Crystal & Case & Functional & Remark & Initial-state Bader charge of Mo (no core hole) [e] & q_Bader(Mo) with the core hole (hole charge included) [e] \\
\hline
bare Mo(110) & surface Mo atom (bonded to 10 Mo, and to N of the adsorbate; level with the adsorbate-free surface's top heavy atom) beside reacted trisilylamine (split into H7NSi3 (on Mo) and 2 × H (on Mo)), coverage 0.89 per nm² & r2SCAN on r2SCAN+rVV10 geometries & other products may be lower & 0.31 & -0.19 \\